DFT results

Formula; Space group; System; Theory; Remark; Result
MgRh4Zn3; R-3m; (11-20) slab, 8.5-Å-thick slab; PBEsol; doubtful; density of states within about 0.2 eV of the Fermi energy 1.030 states/eV per atom
Mg2Zn5O7; C2/m; -; r²SCAN0; -; "calculated max. energy gap near EF 4.529 eV; calculated energy of the lowest unoccupied state relative to the highest occupied state 4.529 eV"